{"formula": "gas-phase electron–CF3Br collision process yielding the CF3⁺ fragment ion, a neutral Br atom and 2 free electrons", "xc": "r2SCAN-D4//ωB97X-D3(BJ)", "thermochemical reaction threshold ΔE(0 K) [eV]": 12.03}
{"formula": "gas-phase dissociative electron attachment e⁻ + SiMe3(acac) → SiMe3⁻ + acac", "case": "acac: acetylacetonato", "xc": "ωB97M-V//ωB97X-D3(BJ)", "remark": "not checked against measurements", "thermochemical reaction threshold ΔE(0 K) [eV]": 3.36}
{"formula": "the gas-phase ion-pair formation e⁻ + GeMe2Br → GeMe2⁺ + Br⁻ + e⁻", "xc": "ωB97M-V//ωB97X-D3(BJ)", "remark": "not checked against measurements", "thermochemical reaction threshold ΔE(0 K) [eV]": 7.06}
{"formula": "dissociative attachment process e + AsI2 → I + AsI⁻ in the gas phase", "xc": "B2GP-PLYP-D3(BJ)//ωB97X-D3(BJ)", "remark": "not checked against measurements", "thermochemical reaction threshold ΔE(0 K) [eV]": 0.55}
{"formula": "gas-phase dissociative ionization e⁻ + nBuOH → nBu⁺ (rearranged) + OH + 2 e⁻", "case": "parent molecule: 1-butanol", "xc": "CCSD(T)//ωB97X-D3(BJ)", "thermochemical reaction threshold ΔE(0 K) [eV]": 11.10}
{"formula": "the gas-phase ion-pair formation e⁻ + BBr2(SH) → BBr2⁺ + SH⁻ + e⁻", "xc": "B2GP-PLYP-D3(BJ)//ωB97X-D3(BJ)", "remark": "not checked against measurements", "thermochemical reaction threshold ΔE(0 K) [eV]": 9.29}
{"formula": "gas-phase H⁺ formation via e⁻ + NiH → Ni + H⁺ + 2e⁻", "xc": "CCSD(T)//ωB97X-D3(BJ)", "remark": "not checked against measurements", "thermochemical reaction threshold ΔE(0 K) [eV]": 16.48}
{"formula": "the gas-phase dissociative ionization e⁻ + CH2(SiCl3)2 → SiCl3CH2 + SiCl3⁺ + 2 e⁻", "case": "parent molecule: bis(trichlorosilyl)methane", "xc": "r2SCAN-D4//ωB97X-D3(BJ)", "remark": "not checked against measurements", "thermochemical reaction threshold ΔE(0 K) [eV]": 11.57}
{"formula": "the gas-phase dissociative electron attachment e⁻ + YH2(OH) → YH(OH)⁻ + H", "xc": "B2GP-PLYP-D3(BJ)//ωB97X-D3(BJ)", "remark": "not checked against measurements", "thermochemical reaction threshold ΔE(0 K) [eV]": 2.14}
{"formula": "gas-phase electron–GaH2Br collision process yielding the GaH2⁺ fragment ion, a neutral Br atom and 2 free electrons", "xc": "B2GP-PLYP-D3(BJ)//ωB97X-D3(BJ)", "remark": "not checked against measurements", "thermochemical reaction threshold ΔE(0 K) [eV]": 10.93}
{"formula": "dissociative electron ionisation of an isolated SnF(NH2)3 molecule into SnF(NH2)2⁺, neutral NH2 and 2 outgoing electrons", "xc": "PBE0-D3(BJ)//ωB97X-D3(BJ)", "remark": "not checked against measurements", "thermochemical reaction threshold ΔE(0 K) [eV]": 10.55}
{"formula": "gas-phase ion-pair formation e⁻ + InMe2(OH) → InMe(OH)⁺ + CH3⁻ + e⁻", "xc": "B2GP-PLYP-D3(BJ)//ωB97X-D3(BJ)", "remark": "not checked against measurements", "thermochemical reaction threshold ΔE(0 K) [eV]": 9.26}